Relaxed structures from a DFT study of Ga on Ag's site at the 1/2⟨110⟩ edge dislocation in Ag (Fm-3m)

They can include metastable forms and reference structures, such as a clean host or a free molecule. Learned potentials proposed many of the starting structures, and made any amorphous part.

The defect in the dipole's cell (Ag743Ga), relaxed in PBEsol with the first 504 atoms held:
744
Lattice="44.7243 0 0 0.0742 28.0606 2.4825 0 0 9.93" pbc="T T T"
Ag 2.851 1.278 0.74
Ag 17.828 1.309 0.727
Ag 5.831 1.37 0.713
Ag 8.823 1.406 0.7
Ag 11.834 1.407 0.698
Ag 14.84 1.382 0.706
Ag 21.371 8.113 0.733
Ag 35.686 0.871 0.828
Ag 38.652 0.923 0.821
Ag 41.619 1.02 0.801
Ag 44.594 1.149 0.772
Ag 20.813 1.187 0.76
Ag 2.205 8.219 0.763
Ag 18.615 8.267 0.823
Ag 4.942 8.344 0.886
Ag 15.89 8.344 0.969
Ag 7.666 8.354 1.034
Ag 10.408 8.318 1.119
Ag 13.159 8.323 1.093
Ag 7.291 3.689 1.427
Ag 10.323 3.689 1.405
Ag 13.361 3.683 1.412
Ag 16.388 3.652 1.448
Ag 22.384 3.413 1.539
Ag 1.283 3.509 1.516
Ag 19.396 3.549 1.497
Ag 4.277 3.631 1.471
Ag 34.165 10.188 1.512
Ag 36.99 10.206 1.524
Ag 39.812 10.262 1.542
Ag 28.304 3.215 1.581
Ag 31.247 3.175 1.585
Ag 34.188 3.17 1.587
Ag 37.128 3.201 1.586
Ag 25.353 3.294 1.567
Ag 40.073 3.27 1.574
Ag 43.03 3.377 1.551
Ag 42.62 10.367 1.566
Ag 0.684 10.513 1.605
Ag 20.121 10.562 1.635
Ag 39.712 17.345 1.584
Ag 3.462 10.659 1.667
Ag 6.243 10.733 1.748
Ag 17.342 10.686 1.708
Ag 42.49 17.479 1.653
Ag 0.55 17.631 1.697
Ag 3.353 17.748 1.724
Ag 6.171 17.817 1.743
Ag 14.646 17.824 1.748
Ag 9.02 10.729 1.817
Ag 11.79 10.718 1.832
Ag 14.562 10.723 1.789
Ag 8.997 17.844 1.758
Ag 11.822 17.844 1.761
Ag 8.808 5.973 2.09
Ag 11.844 5.965 2.076
Ag 14.892 5.957 2.115
Ag 17.975 5.896 2.209
Ag 5.738 5.956 2.161
Ag 41.464 5.625 2.344
Ag 23.972 5.651 2.331
Ag 44.409 5.737 2.311
Ag 21.005 5.773 2.288
Ag 2.676 5.865 2.253
Ag 29.819 5.511 2.363
Ag 32.726 5.492 2.366
Ag 35.631 5.503 2.367
Ag 38.542 5.545 2.361
Ag 26.904 5.562 2.354
Ag 38.371 12.588 2.378
Ag 41.173 12.672 2.41
Ag 43.964 12.809 2.443
Ag 7.437 27.154 2.445
Ag 10.408 27.176 2.444
Ag 13.383 27.163 2.445
Ag 2.026 12.96 2.481
Ag 4.818 13.067 2.527
Ag 40.976 19.775 2.482
Ag 40.269 26.726 2.541
Ag 43.249 26.849 2.509
Ag 1.503 26.981 2.479
Ag 4.472 27.089 2.455
Ag 16.354 27.112 2.452
Ag 7.614 13.105 2.576
Ag 10.404 13.104 2.605
Ag 13.193 13.098 2.594
Ag 15.985 13.076 2.55
Ag 43.745 19.926 2.555
Ag 1.839 20.052 2.575
Ag 4.688 20.14 2.578
Ag 7.549 20.188 2.581
Ag 10.413 20.203 2.584
Ag 13.275 20.193 2.583
Ag 37.287 26.649 2.564
Ag 1.36 1.215 3.238
Ag 4.34 1.331 3.207
Ag 19.32 1.252 3.226
Ag 7.325 1.394 3.187
Ag 10.328 1.41 3.181
Ag 13.339 1.399 3.183
Ag 16.335 1.353 3.197
Ag 31.307 7.837 3.17
Ag 34.17 7.833 3.171
Ag 25.595 7.933 3.179
Ag 28.447 7.867 3.174
Ag 37.033 7.854 3.174
Ag 39.893 7.911 3.177
Ag 22.768 8.042 3.195
Ag 42.737 8.008 3.181
Ag 0.821 8.142 3.21
Ag 39.749 14.986 3.238
Ag 34.2 0.86 3.31
Ag 37.169 0.891 3.308
Ag 40.134 0.966 3.295
Ag 43.105 1.082 3.269
Ag 19.987 8.192 3.252
Ag 3.578 8.291 3.299
Ag 42.539 15.107 3.282
Ag 0.601 15.26 3.319
Ag 17.251 8.322 3.375
Ag 6.304 8.363 3.445
Ag 3.395 15.386 3.351
Ag 6.198 15.457 3.383
Ag 9.004 15.478 3.409
Ag 11.808 15.476 3.415
Ag 14.612 15.46 3.395
Ag 0.195 22.325 3.434
Ag 3.134 22.431 3.405
Ag 6.052 22.502 3.391
Ag 8.961 22.537 3.387
Ag 11.866 22.54 3.388
Ag 14.774 22.515 3.392
Ag 14.527 8.338 3.522
Ag 41.941 22.197 3.485
Ag 9.034 8.334 3.572
Ag 11.785 8.315 3.603
Ag 38.895 22.092 3.571
Ag 5.781 3.67 3.93
Ag 8.806 3.692 3.894
Ag 11.843 3.686 3.887
Ag 14.876 3.675 3.91
Ag 23.871 3.349 4.037
Ag 41.549 3.32 4.047
Ag 44.516 3.442 4.017
Ag 20.892 3.481 4.002
Ag 2.778 3.575 3.977
Ag 17.894 3.609 3.955
Ag 35.578 10.193 3.999
Ag 38.402 10.228 4.015
Ag 41.218 10.309 4.035
Ag 26.83 3.249 4.058
Ag 29.776 3.19 4.066
Ag 32.718 3.168 4.068
Ag 35.658 3.181 4.069
Ag 38.599 3.23 4.064
Ag 44.016 10.436 4.065
Ag 2.073 10.59 4.115
Ag 41.101 17.405 4.104
Ag 18.733 10.634 4.151
Ag 4.852 10.708 4.189
Ag 15.952 10.715 4.233
Ag 43.88 17.557 4.16
Ag 1.949 17.695 4.195
Ag 4.76 17.789 4.216
Ag 7.584 17.835 4.234
Ag 10.41 17.846 4.244
Ag 13.234 17.837 4.239
Ag 43.327 24.556 4.23
Ag 1.575 24.684 4.197
Ag 4.529 24.784 4.176
Ag 7.472 24.844 4.168
Ag 16.298 24.805 4.175
Ag 10.412 24.866 4.168
Ag 13.353 24.854 4.169
Ag 7.633 10.738 4.27
Ag 10.406 10.721 4.314
Ag 13.175 10.72 4.3
Ag 40.337 24.427 4.273
Ag 16.433 5.937 4.64
Ag 7.278 5.972 4.6
Ag 10.327 5.968 4.559
Ag 13.363 5.963 4.571
Ag 19.499 5.839 4.736
Ag 4.199 5.92 4.693
Ag 28.363 5.532 4.842
Ag 31.273 5.498 4.847
Ag 34.178 5.494 4.849
Ag 37.086 5.52 4.848
Ag 25.441 5.602 4.827
Ag 40.001 5.581 4.837
Ag 22.495 5.708 4.795
Ag 42.932 5.678 4.812
Ag 1.173 5.801 4.769
Ag 36.968 12.568 4.845
Ag 39.773 12.623 4.877
Ag 42.57 12.736 4.909
Ag 0.633 12.886 4.944
Ag 39.609 19.711 4.902
Ag 2.988 27.04 4.948
Ag 5.954 27.127 4.931
Ag 14.869 27.143 4.93
Ag 17.839 27.069 4.942
Ag 8.922 27.17 4.926
Ag 11.896 27.174 4.927
Ag 3.421 13.022 4.986
Ag 17.383 13.045 5.007
Ag 6.216 13.094 5.035
Ag 42.354 19.851 5.01
Ag 38.779 26.68 5.037
Ag 41.759 26.784 5.008
Ag 44.739 26.916 4.976
Ag 9.01 13.107 5.078
Ag 11.798 13.101 5.087
Ag 14.588 13.092 5.058
Ag 0.425 19.994 5.052
Ag 3.261 20.101 5.06
Ag 6.118 20.168 5.062
Ag 8.981 20.199 5.065
Ag 11.844 20.201 5.067
Ag 14.705 20.178 5.064
Ag 44.594 1.149 5.736
Ag 20.813 1.187 5.725
Ag 2.851 1.278 5.705
Ag 17.828 1.309 5.692
Ag 5.831 1.37 5.678
Ag 8.823 1.406 5.665
Ag 11.834 1.407 5.663
Ag 14.84 1.382 5.671
Ag 29.877 7.848 5.654
Ag 32.739 7.832 5.652
Ag 35.602 7.84 5.655
Ag 27.019 7.895 5.659
Ag 38.464 7.878 5.658
Ag 24.177 7.982 5.667
Ag 41.318 7.954 5.66
Ag 21.371 8.113 5.698
Ag 44.147 8.07 5.673
Ag 2.206 8.219 5.728
Ag 38.352 14.95 5.695
Ag 41.145 15.039 5.744
Ag 35.686 0.87 5.793
Ag 38.651 0.923 5.786
Ag 41.619 1.02 5.766
Ag 18.615 8.267 5.788
Ag 43.932 15.184 5.784
Ag 1.997 15.329 5.818
Ag 4.796 15.429 5.849
Ag 4.942 8.344 5.851
Ag 15.89 8.344 5.934
Ag 16.013 15.44 5.86
Ag 7.601 15.472 5.88
Ag 10.407 15.479 5.898
Ag 13.21 15.471 5.89
Ag 43.437 22.262 5.939
Ag 1.668 22.382 5.9
Ag 4.594 22.471 5.879
Ag 7.507 22.523 5.871
Ag 10.414 22.542 5.87
Ag 13.32 22.531 5.872
Ag 7.666 8.354 5.999
Ag 40.428 22.137 6.005
Ag 10.408 8.318 6.084
Ag 13.159 8.323 6.058
Ag 4.277 3.631 6.436
Ag 7.291 3.689 6.392
Ag 10.324 3.689 6.37
Ag 13.361 3.683 6.378
Ag 16.388 3.652 6.413
Ag 28.304 3.215 6.546
Ag 25.353 3.294 6.532
Ag 40.073 3.27 6.54
Ag 22.384 3.413 6.504
Ag 43.03 3.377 6.516
Ag 1.283 3.509 6.481
Ag 19.396 3.549 6.462
Ag 34.165 10.188 6.477
Ag 36.99 10.206 6.489
Ag 39.812 10.262 6.507
Ag 42.62 10.367 6.531
Ag 39.712 17.345 6.549
Ag 31.247 3.175 6.55
Ag 34.188 3.17 6.552
Ag 37.128 3.201 6.55
Ag 0.684 10.512 6.57
Ag 20.121 10.562 6.6
Ag 3.462 10.659 6.632
Ag 42.49 17.479 6.618
Ag 8.942 24.859 6.65
Ag 6.243 10.733 6.713
Ag 17.343 10.687 6.673
Ag 0.55 17.631 6.662
Ag 3.353 17.748 6.689
Ag 6.171 17.817 6.708
Ag 8.997 17.844 6.723
Ag 11.822 17.844 6.725
Ag 14.646 17.824 6.713
Ag 41.834 24.489 6.733
Ag 0.092 24.622 6.695
Ag 3.054 24.738 6.667
Ag 6.001 24.819 6.653
Ag 14.825 24.834 6.654
Ag 11.883 24.864 6.651
Ag 9.02 10.73 6.781
Ag 11.79 10.718 6.797
Ag 14.563 10.723 6.754
Ag 38.835 24.379 6.779
Ag 11.843 5.965 7.041
Ag 5.738 5.956 7.126
Ag 8.807 5.973 7.055
Ag 14.893 5.957 7.08
Ag 2.676 5.865 7.218
Ag 17.974 5.896 7.174
Ag 29.819 5.511 7.328
Ag 32.726 5.492 7.331
Ag 35.631 5.503 7.332
Ag 38.542 5.546 7.326
Ag 26.904 5.562 7.319
Ag 41.464 5.625 7.309
Ag 23.972 5.651 7.296
Ag 44.409 5.737 7.276
Ag 21.005 5.773 7.252
Ag 38.371 12.589 7.343
Ag 41.173 12.673 7.375
Ag 43.964 12.809 7.408
Ag 2.026 12.96 7.446
Ag 40.976 19.775 7.447
Ag 1.503 26.981 7.444
Ag 4.472 27.089 7.42
Ag 16.354 27.112 7.416
Ag 7.437 27.154 7.41
Ag 10.408 27.176 7.409
Ag 13.383 27.163 7.411
Ag 4.818 13.067 7.492
Ag 7.614 13.105 7.541
Ag 15.985 13.076 7.515
Ag 43.745 19.926 7.52
Ag 1.839 20.052 7.54
Ag 4.688 20.14 7.543
Ag 7.549 20.188 7.546
Ag 10.413 20.203 7.549
Ag 13.275 20.193 7.548
Ag 37.287 26.649 7.529
Ag 40.269 26.726 7.506
Ag 43.249 26.849 7.474
Ag 10.404 13.104 7.57
Ag 13.192 13.098 7.559
Ag 10.327 1.41 8.146
Ag 13.339 1.398 8.148
Ag 31.307 7.837 8.135
Ag 34.17 7.833 8.136
Ag 25.595 7.933 8.144
Ag 28.447 7.867 8.139
Ag 37.033 7.854 8.139
Ag 39.893 7.911 8.141
Ag 42.737 8.008 8.146
Ag 43.105 1.082 8.234
Ag 1.36 1.215 8.203
Ag 4.34 1.331 8.172
Ag 19.32 1.252 8.191
Ag 7.325 1.394 8.152
Ag 16.335 1.353 8.162
Ag 22.768 8.043 8.16
Ag 0.821 8.142 8.175
Ag 19.987 8.192 8.217
Ag 39.749 14.986 8.203
Ag 42.539 15.107 8.247
Ag 34.2 0.86 8.275
Ag 37.169 0.891 8.273
Ag 40.134 0.966 8.26
Ag 3.578 8.291 8.264
Ag 17.251 8.322 8.34
Ag 0.601 15.26 8.284
Ag 3.395 15.386 8.316
Ag 6.198 15.457 8.348
Ag 6.304 8.363 8.41
Ag 9.004 15.478 8.374
Ag 11.808 15.476 8.38
Ag 14.612 15.46 8.36
Ag 41.941 22.198 8.45
Ag 0.196 22.325 8.399
Ag 3.134 22.43 8.37
Ag 6.052 22.502 8.356
Ag 8.961 22.537 8.352
Ag 11.866 22.54 8.353
Ag 14.774 22.515 8.357
Ag 9.034 8.333 8.537
Ag 14.527 8.338 8.487
Ag 38.895 22.092 8.536
Ag 11.785 8.315 8.568
Ag 2.778 3.575 8.942
Ag 17.894 3.609 8.92
Ag 5.782 3.67 8.895
Ag 8.805 3.692 8.86
Ag 11.843 3.686 8.852
Ag 14.877 3.675 8.874
Ag 26.83 3.249 9.023
Ag 29.776 3.19 9.031
Ag 32.718 3.168 9.033
Ag 35.658 3.181 9.034
Ag 38.599 3.23 9.029
Ag 23.871 3.349 9.002
Ag 41.55 3.319 9.012
Ag 44.516 3.442 8.982
Ag 20.893 3.481 8.967
Ag 35.578 10.193 8.964
Ag 38.402 10.228 8.98
Ag 41.218 10.309 9
Ag 44.016 10.436 9.03
Ag 2.073 10.59 9.08
Ag 18.732 10.634 9.116
Ag 41.101 17.405 9.068
Ag 43.88 17.557 9.124
Ag 4.529 24.783 9.141
Ag 7.472 24.844 9.133
Ag 16.298 24.805 9.14
Ag 10.413 24.866 9.133
Ag 13.353 24.854 9.134
Ag 4.852 10.708 9.154
Ag 7.633 10.737 9.235
Ag 15.952 10.715 9.198
Ag 1.949 17.695 9.159
Ag 4.761 17.789 9.18
Ag 7.584 17.835 9.198
Ag 10.41 17.847 9.208
Ag 13.234 17.837 9.203
Ag 40.337 24.427 9.238
Ag 43.327 24.556 9.195
Ag 1.575 24.684 9.162
Ag 10.405 10.721 9.279
Ag 13.175 10.721 9.265
Ag 10.328 5.968 9.524
Ag 13.363 5.963 9.535
Ag 16.434 5.937 9.606
Ag 7.278 5.973 9.566
Ag 1.173 5.801 9.734
Ag 19.5 5.839 9.701
Ag 4.199 5.92 9.658
Ag 28.363 5.532 9.807
Ag 31.273 5.498 9.812
Ag 34.178 5.494 9.814
Ag 37.086 5.52 9.813
Ag 25.441 5.602 9.792
Ag 40.001 5.581 9.802
Ag 22.495 5.708 9.76
Ag 42.932 5.678 9.777
Ag 36.968 12.568 9.81
Ag 39.773 12.623 9.842
Ag 42.57 12.736 9.874
Ag 0.633 12.886 9.909
Ag 39.609 19.711 9.866
Ag 44.739 26.916 9.94
Ag 2.988 27.04 9.912
Ag 5.954 27.127 9.895
Ag 14.869 27.143 9.894
Ag 17.839 27.069 9.906
Ag 8.921 27.17 9.89
Ag 11.896 27.174 9.892
Ag 3.421 13.022 9.951
Ag 17.383 13.045 9.972
Ag 6.216 13.094 10
Ag 9.01 13.106 10.043
Ag 14.588 13.092 10.023
Ag 42.354 19.851 9.974
Ag 0.425 19.994 10.016
Ag 3.261 20.101 10.024
Ag 6.118 20.168 10.026
Ag 8.981 20.199 10.029
Ag 11.844 20.201 10.031
Ag 14.705 20.178 10.028
Ag 38.779 26.68 10.001
Ag 41.759 26.784 9.972
Ag 11.798 13.101 10.052
Ag 29.877 7.848 10.619
Ag 32.739 7.832 10.617
Ag 35.602 7.84 10.62
Ag 27.019 7.895 10.624
Ag 38.464 7.878 10.623
Ag 24.177 7.982 10.632
Ag 41.318 7.954 10.625
Ag 44.147 8.07 10.638
Ag 38.352 14.95 10.66
Ag 41.145 15.039 10.708
Ag 43.932 15.184 10.748
Ag 1.997 15.329 10.782
Ag 4.796 15.429 10.813
Ag 16.014 15.439 10.824
Ag 7.601 15.472 10.844
Ag 4.595 22.471 10.843
Ag 7.507 22.523 10.835
Ag 10.414 22.542 10.834
Ag 13.32 22.531 10.836
Ag 10.406 15.479 10.862
Ag 13.21 15.471 10.854
Ag 43.437 22.262 10.903
Ag 1.668 22.382 10.864
Ag 40.428 22.137 10.969
Ag 3.054 24.739 11.631
Ag 6.002 24.819 11.617
Ag 14.825 24.834 11.618
Ag 8.943 24.859 11.614
Ag 11.883 24.864 11.615
Ag 38.835 24.379 11.743
Ag 41.834 24.489 11.697
Ag 0.092 24.622 11.659
Ag 26.769 0.941 0.816
Ag 29.736 0.879 0.825
Ag 32.709 0.857 0.825
Ag 23.798 1.05 0.792
Ag 28.518 10.221 1.528
Ag 31.339 10.195 1.513
Ag 25.702 10.288 1.553
Ag 22.904 10.408 1.585
Ag 25.838 17.386 1.594
Ag 23.062 17.525 1.658
Ag 20.274 17.669 1.699
Ag 17.467 17.769 1.726
Ag 32.747 19.723 2.141
Ag 29.969 19.723 2.185
Ag 35.509 19.69 2.206
Ag 32.761 12.558 2.337
Ag 35.565 12.558 2.349
Ga 27.299 19.674 2.33
Ag 38.242 19.675 2.345
Ag 27.155 12.609 2.386
Ag 29.957 12.572 2.352
Ag 24.357 12.707 2.422
Ag 21.567 12.854 2.457
Ag 18.779 12.996 2.5
Ag 24.631 19.82 2.488
Ag 25.297 26.747 2.531
Ag 22.306 26.886 2.5
Ag 19.326 27.015 2.47
Ag 21.829 19.964 2.558
Ag 18.993 20.08 2.575
Ag 16.138 20.155 2.579
Ag 31.27 26.627 2.568
Ag 34.288 26.625 2.572
Ag 28.275 26.658 2.558
Ag 34.161 14.93 3.15
Ag 31.372 14.938 3.151
Ag 36.953 14.932 3.186
Ag 25.787 15.015 3.243
Ag 28.581 14.952 3.19
Ag 28.251 0.904 3.305
Ag 31.22 0.863 3.307
Ag 25.284 0.991 3.288
Ag 22.308 1.116 3.258
Ag 22.997 15.144 3.287
Ag 20.211 15.299 3.324
Ag 17.415 15.407 3.359
Ag 20.63 22.357 3.428
Ag 17.692 22.454 3.403
Ag 26.67 22.049 3.542
Ag 23.603 22.226 3.476
Ag 29.773 22.09 3.663
Ag 32.786 22.071 3.676
Ag 35.821 22.059 3.65
Ag 32.77 17.319 3.916
Ag 35.541 17.3 3.947
Ag 27.108 10.248 4.023
Ag 29.927 10.204 4.002
Ag 32.752 10.189 3.993
Ag 27.22 17.331 4.026
Ag 30.003 17.314 3.951
Ag 38.321 17.309 4.024
Ag 24.301 10.341 4.05
Ag 21.511 10.483 4.09
Ag 24.434 17.429 4.113
Ag 21.663 17.597 4.163
Ag 18.869 17.724 4.195
Ag 16.057 17.802 4.22
Ag 22.226 24.589 4.221
Ag 19.253 24.716 4.191
Ag 34.302 24.345 4.345
Ag 25.233 24.432 4.253
Ag 28.219 24.35 4.306
Ag 31.271 24.359 4.347
Ag 37.329 24.351 4.318
Ag 31.383 19.722 4.627
Ag 34.141 19.71 4.642
Ag 28.631 19.705 4.694
Ag 28.556 12.586 4.849
Ag 31.359 12.562 4.823
Ag 34.163 12.555 4.822
Ag 36.882 19.672 4.752
Ag 25.755 12.651 4.886
Ag 22.961 12.774 4.921
Ag 25.927 19.717 4.916
Ag 20.174 12.931 4.96
Ag 23.196 19.887 5.016
Ag 29.766 26.637 5.047
Ag 26.782 26.695 5.028
Ag 23.806 26.809 4.994
Ag 20.817 26.952 4.966
Ag 20.401 20.027 5.052
Ag 17.563 20.123 5.06
Ag 32.785 26.63 5.055
Ag 35.792 26.632 5.052
Ag 29.978 14.94 5.65
Ag 32.767 14.932 5.627
Ag 35.557 14.927 5.647
Ag 27.184 14.972 5.701
Ag 26.769 0.942 5.782
Ag 29.736 0.878 5.79
Ag 32.711 0.858 5.791
Ag 23.796 1.052 5.757
Ag 24.391 15.067 5.752
Ag 21.607 15.226 5.789
Ag 18.814 15.36 5.825
Ag 22.109 22.298 5.933
Ag 19.157 22.411 5.897
Ag 16.231 22.489 5.878
Ag 25.128 22.159 5.99
Ag 28.212 22.082 6.1
Ag 37.355 22.066 6.099
Ag 31.274 22.074 6.158
Ag 34.3 22.063 6.151
Ag 31.387 17.316 6.408
Ag 34.156 17.31 6.406
Ag 28.517 10.222 6.493
Ag 31.339 10.193 6.478
Ag 25.702 10.289 6.518
Ag 28.611 17.319 6.46
Ag 36.931 17.296 6.465
Ag 22.903 10.406 6.551
Ag 25.83 17.366 6.555
Ag 23.056 17.519 6.625
Ag 20.27 17.667 6.663
Ag 17.465 17.769 6.692
Ag 23.726 24.518 6.715
Ag 20.737 24.658 6.686
Ag 17.774 24.765 6.664
Ag 32.786 24.35 6.832
Ag 35.818 24.342 6.818
Ag 26.723 24.396 6.77
Ag 29.744 24.352 6.813
Ag 30.017 19.708 7.132
Ag 32.768 19.719 7.105
Ag 35.517 19.69 7.17
Ag 29.957 12.568 7.316
Ag 32.761 12.556 7.302
Ag 35.566 12.558 7.314
Ag 27.299 19.696 7.298
Ag 38.245 19.675 7.311
Ag 27.154 12.609 7.351
Ag 24.356 12.704 7.388
Ag 21.568 12.855 7.423
Ag 19.327 27.015 7.435
Ag 18.78 12.997 7.465
Ag 24.579 19.808 7.467
Ag 21.807 19.963 7.524
Ag 18.986 20.081 7.541
Ag 16.136 20.155 7.545
Ag 31.274 26.629 7.534
Ag 34.29 26.626 7.538
Ag 28.274 26.66 7.525
Ag 25.293 26.753 7.497
Ag 22.311 26.883 7.461
Ag 31.374 14.932 8.116
Ag 34.161 14.928 8.115
Ag 22.306 1.118 8.224
Ag 28.582 14.947 8.154
Ag 36.954 14.932 8.152
Ag 25.786 15.01 8.211
Ag 28.253 0.905 8.27
Ag 31.222 0.864 8.272
Ag 25.285 0.991 8.253
Ag 23 15.149 8.254
Ag 20.212 15.3 8.29
Ag 17.415 15.408 8.325
Ag 23.603 22.234 8.434
Ag 20.627 22.359 8.394
Ag 17.691 22.455 8.368
Ag 26.651 22.112 8.525
Ag 29.741 22.067 8.619
Ag 32.787 22.068 8.639
Ag 35.821 22.059 8.616
Ag 30.002 17.307 8.907
Ag 32.772 17.315 8.882
Ag 35.542 17.3 8.913
Ag 27.108 10.249 8.988
Ag 29.927 10.205 8.967
Ag 32.752 10.189 8.958
Ag 24.301 10.342 9.016
Ag 27.223 17.323 8.986
Ag 38.321 17.309 8.989
Ag 21.511 10.484 9.055
Ag 24.448 17.443 9.077
Ag 21.668 17.598 9.129
Ag 18.872 17.725 9.162
Ag 16.057 17.802 9.185
Ag 25.218 24.459 9.224
Ag 22.227 24.593 9.183
Ag 19.252 24.716 9.156
Ag 31.261 24.347 9.306
Ag 34.301 24.344 9.312
Ag 28.229 24.353 9.281
Ag 37.329 24.351 9.283
Ag 31.392 19.716 9.594
Ag 34.144 19.709 9.609
Ag 28.667 19.675 9.683
Ag 36.882 19.672 9.719
Ag 28.555 12.587 9.816
Ag 31.359 12.563 9.789
Ag 34.162 12.556 9.787
Ag 25.755 12.653 9.853
Ag 22.962 12.778 9.887
Ag 20.175 12.932 9.925
Ag 25.967 19.747 9.9
Ag 20.816 26.953 9.93
Ag 23.21 19.892 9.984
Ag 20.407 20.028 10.019
Ag 17.565 20.123 10.026
Ag 29.77 26.636 10.013
Ag 32.781 26.625 10.019
Ag 35.791 26.632 10.017
Ag 26.786 26.696 9.997
Ag 23.801 26.818 9.963
Ag 29.976 14.945 10.616
Ag 32.765 14.935 10.593
Ag 35.555 14.928 10.612
Ag 27.184 14.978 10.669
Ag 24.393 15.079 10.717
Ag 21.607 15.229 10.755
Ag 18.815 15.361 10.789
Ag 16.231 22.489 10.843
Ag 25.094 22.186 10.946
Ag 22.107 22.3 10.894
Ag 19.157 22.412 10.861
Ag 28.198 22.037 11.073
Ag 31.271 22.068 11.113
Ag 34.297 22.064 11.117
Ag 37.354 22.066 11.064
Ag 28.606 17.328 11.436
Ag 31.379 17.327 11.371
Ag 34.151 17.312 11.373
Ag 36.928 17.297 11.429
Ag 17.773 24.765 11.629
Ag 26.728 24.381 11.733
Ag 23.715 24.527 11.689
Ag 20.735 24.658 11.651
Ag 29.736 24.34 11.773
Ag 32.781 24.347 11.795
Ag 35.816 24.343 11.783
